First-principles data

| Compound | Space group | Method | Remark | Result |
|---|---|---|---|---|
| La3Mg3AuTl2 | P-62m | r²SCAN | - | interband part of Im ε(ω) at a photon energy of 3 eV 8.0; interband part of Im ε(ω) at a photon energy of 5 eV 7.6 |
| Fe1 N1 Na1 | P2$_1$/c, #14 | r²SCAN | - | computed E$_g$ 1.0 eV |
| As7 Rh12 Sr2 | P-6, #174 | r²SCAN | - | minimum Rh–As interatomic distance 2.35 angstrom; minimum Sr–As interatomic distance 3.13 angstrom |
| La1 Ru1 Sn1 | Pnma, #62 | r²SCAN | - | 5d orbital population per La atom (occupied states) 2.2; centroid of the occupied La 5d PDOS (E$_F$ = 0) -2.15 eV; 4f orbital population per La atom (occupied states) 0.2; centroid of the occupied La 4f PDOS (E$_F$ = 0) -1.48 eV; 4d orbital population per Ru atom (occupied states) 7.5; centroid of the occupied Ru 4d PDOS (E$_F$ = 0) -1.82 eV |
| La2Au4InGe3 | P-4m2 | r²SCAN | - | DOS(E$_F$) 0.37 per eV per atom |
| Al1 Nb5 Ta2 | I4/mmm, #139 | r²SCAN | metallic, and in good metals electrons carry most of the heat | K/G 3.80; longitudinal sound velocity 4.85 km/s; v$_t$ 2.14 km/s; average sound velocity 2.41 km/s; Debye temp. 275 K; minimum lattice thermal conductivity 0.74 W/m·K |
| C$_6$H$_5$N$_5$ | Cc, #9 | r2SCAN+rVV10 | - | K/G 2.35; longitudinal sound velocity 4.58 km/s; v$_t$ 2.38 km/s; average sound velocity 2.67 km/s; Debye temp. 377 K; minimum lattice thermal conductivity 1.2 W/m·K |
| B6 Ta2 Ti1 V2 | Cmmm, #65 | r²SCAN | - | ρ × λ (worst axis) 24.0 ×10⁻¹⁶ Ω m² |
| Sr3FeO4F | I4/mcm | HSE | - | computed E$_g$ 4.5 eV |
| Ni7 Pt5 | Pmmm, #47 | r²SCAN | - | DOS(E$_F$) (with SOC) 1.11 per eV per atom; E$_{coh}$ (SOC) 4.88 eV atom⁻¹ |
| Eu1 I4 Rb2 | Pbam, #55 | r2SCAN+rVV10 | - | opposite-spin valence band edge below the VBM 2.69 eV; E$_{CBM}$(opposite spin) − E$_{CBM}$ 0.26 eV |
| Cl6 In1 Na2 V1 | P1, #1 | r2SCAN+U+rVV10 | - | net magnetization 0.2 Bohr magnetons per atom |